crystal & space group & case & method & formation enthalpy [eV] \\
\hline
CsAuTe2Se & C2/c, No. 15 & neutral V_Cs defect, 40-atom supercell, elemental reference states & r²SCAN & 3.35 \\